First-principles data

formula, symmetry, case, theory, result
C3S8, P-1, at 3 GPa, HISS, computed smallest valence-to-conduction band gap at the same k-point 2.786 eV
Ga3N8Y5, No. 21, cell parameters taken from Sc5Ga3N8, DFT-HSE06, computed smallest valence-to-conduction band gap at the same k-point 1.854 eV; median optical transition energy 7.718 eV
BaBiSbB2O7, R3, -, DFT (LDA), computed smallest valence-to-conduction band gap at the same k-point 2.787 eV
C2H12N12O4, C2/c, at 4 GPa, r2SCAN+D4, computed smallest valence-to-conduction band gap at the same k-point 2.208 eV
Hf2Se6Ti, No. 12, uniaxial strain ∥ [010]: +1%, HSEsol, computed smallest valence-to-conduction band gap at the same k-point 0.683 eV
ordered Mg0.125Cd0.875O, No. 8, -, PBE0@PBE, computed smallest valence-to-conduction band gap at the same k-point 1.980 eV
Al2Cu4GaInS8, No. 38, uniaxial strain ∥ [100]: -1%, DFT-HSE06, computed smallest valence-to-conduction band gap at the same k-point 2.003 eV
BiCl6MgRb, No. 149, at p = 1.5 GPa, r2SCAN0, computed smallest valence-to-conduction band gap at the same k-point 6.044 eV; median optical transition energy 11.14 eV